GaIn3SSe3 (space group Pm), freestanding sheet, 1L by HSE06+D3(BJ) (remark: doubtful: it includes the strain energy of another functional's geometry) → ΔEf -0.54 eV per atom